Calculated properties

Crystal & Symmetry & Theory & Result \\
\hline
AgZnInF$_6$ & No. 163 & r²SCAN & B/G 3.48; v$_l$ 3.72 km s⁻¹; transverse sound velocity 1.70 km s⁻¹; Debye sound velocity v$_D$ 1.91 km s⁻¹; θ$_{Debye}$ 233 K; minimal lattice thermal conductivity (k$_{min}$) 0.66 W/m·K \\
Pt11In5 & P2/m & r²SCAN & (ρλ)_max (worst transport axis) 33.7 ×10⁻¹⁶ Ω m² \\
CoAuSe$_4$ & No. 10 & r²SCAN & compression modulus 52 GPa \\
HoMn$_6$Ge$_6$ & No. 191 & r²SCAN & n(Ge 4p) per atom summed over filled states 2.9; centroid of the occupied Ge 4p PDOS (E$_F$ = 0) -3.54 eV \\
MnGeTeO$_6$ & No. 149 & r²SCAN+U & compression modulus 140 GPa \\
Ag3TcBr2Cl6 & C2/m & r²SCAN+rVV10 & cell volume per atom 24.0 Å^3/atom \\
Zn$_2$In$_2$Ga$_3$ & No. 12 & r²SCAN & elastic constant C$_{11}$ 63.7 GPa; elastic constant C$_{12}$ 48.0 GPa; elastic constant C$_{13}$ 56.1 GPa; elastic constant C$_{22}$ 75.3 GPa; elastic constant C$_{23}$ 38.4 GPa; elastic constant C$_{33}$ 66.9 GPa \\
MgMoRh6 & P4/mmm & r²SCAN & ΔH$_f$ -0.28 eV/atom \\
La3IrS2 & I4/mmm & r²SCAN+rVV10 & mean atoms-in-molecules (AIM) basin volume for La 22.0 Å^3; mean atoms-in-molecules (AIM) basin volume for Ir 32.3 Å^3; mean atoms-in-molecules (AIM) basin volume for S 28.6 Å^3 \\
NiRhIr$_2$ & No. 12 & r²SCAN & density of states at the Fermi level with spin-orbit coupling 1.02 per eV per atom; spin-orbit-corrected cohesive energy E$_{coh}$ 5.66 eV/atom \\
K$_2$CuP$_2$O$_7$ & No. 62 & r²SCAN shifted to the HSE06 gap & a-axis refractive index at 589 nm 1.54; n (E ∥ b, λ = 589 nm) 1.65; refractive index n$_c$ at 589 nm 1.55 \\
ScPdAgZn & No. 216 & r²SCAN & ε″ (interband, 3 eV) 11; ε″ (interband, 5 eV) 7.1 \\